DFT results

According to HSE06 + spin-orbit coupling, hole transport in Zn4TeSe3 (R3m, no. 160) has a thermoelectric power at 300 K and a carrier density of 1e+18 cm⁻³ of 414 μV/K, a thermoelectric power at 300 K and a carrier density of 1e+19 cm⁻³ of 217 μV/K and a thermoelectric power at 300 K and a carrier density of 1e+20 cm⁻³ of 48 μV/K.

According to HSE06 + spin-orbit coupling, conduction electrons in beta-MgAgSb has a thermoelectric power at 300 K and a carrier density of 1e+18 cm⁻³ of 7 μV/K, a thermoelectric power at 300 K and a carrier density of 1e+19 cm⁻³ of 7 μV/K, a thermoelectric power at 300 K and a carrier density of 1e+20 cm⁻³ of 6 μV/K and a thermoelectric power at 300 K and a carrier density of 1e+21 cm⁻³ of -5 μV/K.